{"compound": "O vacancy near the monoclinic-HfO₂(001)/amorphous-SiO₂ interface", "system": "0.8 Å into the monoclinic HfO2 from interface 2, total charge 0, reaction: among the atoms of the O vacancy + H2, a step that forms Hf-H", "method": "RPBE", "remark": "one path at one site in one model; a more direct path may be much lower; a doubtful saddle; no saddle lies above both ends; not checked against measurements", "activation energy of the reverse reaction [eV]": 1.70}
{"compound": "GaSb (F-43m) with Ge on 1.56% of the Sb sites (2.7×10²⁰ cm⁻³)", "system": "periodic array of neutral dopants, at the undoped r2SCAN+rVV10 lattice, no spin-orbit coupling", "method": "r2SCAN", "remark": "not checked against measurements", "depth of EF below the valence-band edge for rigid undoped-host bands with the same hole count [eV]": 0.163, "g(EF) of the undoped host in the rigid-band model at equal hole concentration [per eV per cm³]": 2.6e+21}
{"compound": "a-InGaZnO (In:Ga:Zn = 2:1:3)", "system": "Zn atom (bonded to 4 O; 2.69 Å from the defect) at an O vacancy holding one H (charge -1; as H on metal; the missing O was bonded to 1 In, 1 Ga and 1 Zn; nearest metals Zn at 1.7 Å, Ga at 1.7 Å, In at 2.3 Å, In at 2.8 Å and Zn at 3.2 Å)", "method": "LAK on r2SCAN geometries", "remark": "such values missed their lab check; a learned potential made the glass; it may ionize in a larger cell; metals trap two of the electrons, and in HSE06 such forms are almost never as stable as charge +1", "QCC C_Q for Zn-67 [MHz]": 24.2}
{"compound": "a-SiO₂ with free OH at 1.4 per nm²", "system": "ligand transfer O* + CF4 → O-CF3* + F*, which hands F to a top Si atom (originally bonded to 4 O), surface unit cell of 1.45 nm²", "method": "ωB97M-V//r2SCAN+rVV10", "remark": "not checked against measurements; one patch of a glass that a learned potential made; the site is in a strained three-membered ring; the surface is metastable, as it has a lower form", "binding energy of the reactant on the surface before reaction (negative if bound) [eV]": -0.31, "ΔE from the separated reactants to the product [eV]": -1.02, "ΔE (separated reactants → product, best site) [eV]": -2.00}
{"compound": "the reaction Ir(CH2CHCH2)(CO)3* → Ir(CH2CHCH2)(CO)2* + CO* on Ir(211) precovered with 2.2 CH2CHCH2 per nm²", "system": "1.82 nm² cell", "method": "optB88-vdW//rev-vdW-DF2", "remark": "the same calculation in rev-vdW-DF2 missed its lab check on clean surfaces' barriers; it may split as it lands", "reaction barrier measured from the adsorbed reactant [eV]": 0.33}
{"compound": "indium zinc oxide (amorphous, 1 In per 3 Zn)", "system": "H atom (of a hydroxyl; nearest O at 0.999 and 1.66 Å; its O has Zn at 1.94 Å (which has 4 O), In at 2.06 Å (6 O)) at interstitial H (charge +1; as a hydroxyl; nearest metals Zn at 2.3 Å, Zn at 2.5 Å, In at 2.6 Å, In at 2.9 Å and Zn at 2.9 Å)", "method": "HSE06 on r2SCAN geometries", "remark": "such values missed their lab check, which had only other elements; a learned potential made the glass; includes a lasting rearrangement of the glass", "²H QCC (C_Q) [MHz]": 0.193, "electric field gradient asymmetry parameter": 0.09}
{"compound": "Mo(110) (clean)", "system": "band of the Mo-C stretch of CH3 bonded to In and Mo (one mode per cell) at the reacting site after the step InMe3 → InMe2* + Me*, 1.1 nm² supercell", "method": "rev-vdW-DF2", "remark": "such values missed their lab check in r2SCAN+rVV10; the product may have lower forms", "harmonic normal-mode frequency [cm⁻¹]": 317}
{"compound": "Re diffusion along the coincidence interface of Mo(001) with TiN(001)", "system": "commensurate 8:9 interface supercell, rotated 45°, TiN strained -0.7%/-0.7%", "method": "PBEsol", "remark": "the same calculation in r2SCAN missed its lab check; an idealized interface", "substitutional Re energy relative to the most stable Re site there [eV]": 0.00, "energy of the Re–vacancy complex on Mo sites above the most stable Re configuration there [eV]": 0.90, "relative energy of the Re interstitial or interstitialcy, referenced to the most stable Re state there [eV]": 1.80}
{"compound": "argutite (germanium oxide)", "system": "Al_Ge–Al_Ge center, charge 0, spin 1, about Cs symmetry, nucleus: O with 1 Al at 1.98 Å and 2 Ge at 1.98 to 2.04 Å, 2.86 Å from the atom with the most spin", "method": "r2SCAN on HSE06 geometries", "remark": "in a test radical the isotropic part was over 25% off the all-electron value", "¹⁷O A_iso [MHz]": -32.7, "axial component of the ¹⁷O hyperfine tensor, (A∥ − A_iso)/2 [MHz]": -41.9}
{"compound": "hexagonal lanthanum(III) oxide", "space_group": "P-3m1", "system": "F_O–Si_La center, charge +1, spin 1/2, on the O site with 6 La at a mean 2.73 Å, about C1 symmetry, nucleus: O with 4 La at 2.32 to 2.43 Å, 4.57 Å from the atom with the most spin", "method": "DD-PBE0 on HSE06 geometries", "remark": "this charge is never the stable one; the cell is far too small for this state", "¹⁷O A_iso [MHz]": -2.47, "axial component of the ¹⁷O hyperfine tensor, (A∥ − A_iso)/2 [MHz]": -4.28, "CQ(¹⁷O) [MHz]": 0.98, "Voronoi spin population of the atom [electrons]": 0.080}
{"compound": "N on Si's site near the interface of SiO2 on Si(001)", "system": "8.9 Å into the Si from interface 1, at a site bonded to 4 Si", "method": "HSE06", "remark": "one site in one model", "total spin magnetisation in charge state 0 [Bohr magnetons]": 1, "shortest bond distance from the N atom, to a neighbouring Si, charge state 0 [Å]": 1.829, "net atomic charge on the N atom from IAO population analysis, charge state 0 [e]": -0.96, "largest local magnetic moment by Hirshfeld analysis, on Si, charge state 0 [Bohr magnetons]": 0.48}
{"compound": "monoclinic zirconium oxide", "system": "Hf_Zr–Y_Zr center, charge +1, spin 1, about C1 symmetry, nucleus: O with 3 Zr at 2.07 to 2.17 Å, 2.67 Å from the atom with the most spin", "method": "DD-PBE0 on HSE06 geometries", "¹⁷O A_iso [MHz]": -4.72, "axial component of the ¹⁷O hyperfine tensor, (A∥ − A_iso)/2 [MHz]": -5.64, "CQ(¹⁷O) [MHz]": 0.91, "Voronoi spin population of the atom [electrons]": 0.066}